{"formula": "GaV4GeC2", "sg": "P-6m2", "xc": "PBEsol", "remark": "without LO-TO splitting", "highest zone-center phonon frequency [cm⁻¹]": 711}